According to ωB97M-V//ωB97X-D3(BJ), the gas-phase reaction MoF6 + cyclo[CH2SiH2CH2SiH2] → Mo(CH2SiH2CH2SiH2F)F5 (second reactant: a molecular model of a carbosilane ring of two Si; surface modeled: a low-k organosilicate) (remark: not checked against measurements) has a reaction enthalpy ΔHr (298 K) of -112.0 kJ/mol, a ΔG_rxn (100 °C, 1 bar) of -58.9 kJ/mol, a ΔG_rxn (200 °C, 1 bar) of -43.4 kJ/mol, a ΔG_rxn (300 °C, 1 bar) of -27.8 kJ/mol and a ΔG_rxn (400 °C, 1 bar) of -12.2 kJ/mol. According to r²SCAN+rVV10//PBE0-D3(BJ), the gas-phase reaction CH2CHCHO → CH2CHCO + H has a heat of reaction, ΔH, at 298 K of 342.3 kJ/mol. At the r²SCAN+rVV10//PBE0-D3(BJ) level, the gas-phase reaction CH2NH → CHNH + H (remark: not checked against measurements) shows a heat of reaction, ΔH, at 298 K of 381.5 kJ/mol. At the rev-vdW-DF2//PBE0-D3(BJ) level, the gas-phase reaction Al(N(CH3)2)(C2H5)2 → Al(N(CH3)2)(C2H5) + C2H5 (remark: not checked against measurements) shows a heat of reaction, ΔH, at 298 K of 298.7 kJ/mol. According to ωB97M-V//PBE0-D3(BJ), the gas-phase reaction Ge(NHMe)4 → GeH(NHMe)3 + HN=CH2 (remark: not checked against measurements) has a ΔrH(298 K) of 128.2 kJ/mol, a reaction Gibbs free energy at 298 K and 1 bar of 79 kJ/mol, a reaction Gibbs free energy at 500 K and 1 bar of 44 kJ/mol and a reaction Gibbs free energy at 700 K and 1 bar of 10 kJ/mol. According to r²SCAN-D4//PBE0-D3(BJ), the gas-phase reaction Ir(acac)3 → Ir(acac)2(CH3) + CH3C(O)CHCO (acac: acetylacetonate) (remark: not checked against measurements) has a heat of reaction, ΔH, at 298 K of 224.9 kJ/mol. At the ωB97M-V//PBE0-D3(BJ) level, the gas-phase reaction BH2F → BH + HF (remark: not checked against measurements) shows a ΔrH(298 K) of 489.9 kJ/mol, a reaction Gibbs free energy at 298 K and 1 bar of 453 kJ/mol, a reaction Gibbs free energy at 500 K and 1 bar of 427 kJ/mol and a reaction Gibbs free energy at 700 K and 1 bar of 401 kJ/mol. At the PW6B95-D3(BJ)//ωB97X-D3(BJ) level, the gas-phase reaction Mo(CO)5 + Si(OH)(CH3)(OSiH3)2 → MoH(OSi(CH3)(OSiH3)2)(CO)5 (second reactant: a molecular model of a silanol beside a methyl; surface modeled: a low-k organosilicate) (remark: not checked against measurements; the product's new H bridges the metal and a ligand's carbon) shows a reaction enthalpy ΔHr (298 K) of 17.6 kJ/mol. At the PW6B95-D3(BJ)//ωB97X-D3(BJ) level, the bimolecular gas-phase exchange TiBr₄ + Al(CH₃)₂Cl → TiBr₃Cl + Al(CH₃)₂Br (remark: not checked against measurements) shows a reaction enthalpy ΔHr (298 K) of 2.7 kJ/mol. According to ωB97M-V//PBE0-D3(BJ), the gas-phase reaction InEt3 + H2O → InEt2(OH) + C2H6 (remark: not checked against measurements) has a ΔrH(298 K) of -77.9 kJ/mol, a reaction Gibbs free energy at 298 K and 1 bar of -78 kJ/mol, a reaction Gibbs free energy at 500 K and 1 bar of -80 kJ/mol and a reaction Gibbs free energy at 700 K and 1 bar of -82 kJ/mol. According to CCSD(T)//PBE0-D3(BJ), the gas-phase reaction Al(CH3CH(CH3)O)(N(CH3)2)2 → Al(N(CH3)2)2 + CH3CH(CH3)O (remark: not checked against measurements) has a heat of reaction, ΔH, at 298 K of 492.7 kJ/mol. At the PBE0-D3(BJ)//ωB97X-D3(BJ) level, the gas-phase reaction WF6 + Si(OCH3)(OSiH3)3 → W(CH3O)F5 + SiF(OSiH3)3 (second reactant: a molecular model of a methoxy group; surface modeled: silica) (remark: not checked against measurements) shows a reaction enthalpy ΔHr (298 K) of -54.2 kJ/mol. According to ωB97M(2)//PBE0-D3(BJ), the gas-phase reaction cyclo[C(CH3)(SiCl3)CHCHCHCH] → MeCp + SiCl3 (remark: not checked against measurements) has a heat of reaction, ΔH, at 298 K of 309.3 kJ/mol. At the ωB97M-V//ωB97X-D3(BJ) level, the gas-phase reaction HfI4 + Si(O)(OSiH3)2 → Hf(OSiI(OSiH3)2)I3 (second reactant: a molecular model of a silanone, which is an Si=O; surface modeled: silica) (remark: not checked against measurements) shows a reaction enthalpy ΔHr (298 K) of -297.4 kJ/mol, a ΔG_rxn (100 °C, 1 bar) of -233.4 kJ/mol, a ΔG_rxn (200 °C, 1 bar) of -215.6 kJ/mol, a ΔG_rxn (300 °C, 1 bar) of -197.9 kJ/mol and a ΔG_rxn (400 °C, 1 bar) of -180.3 kJ/mol. According to ωB97M(2)//PBE0-D3(BJ), the gas-phase reaction Lu(OEt)3 → LuH(OEt)2 + MeCHO (remark: not checked against measurements) has a ΔrH(298 K) of 228.1 kJ/mol. At the PBE0-D3(BJ) level, the gas-phase reaction GeH3Me → GeH2 + CH4 (remark: not checked against measurements) shows a ΔrH(298 K) of 139.1 kJ/mol and a reaction entropy at 298 K and 1 bar of 138 J/(mol K).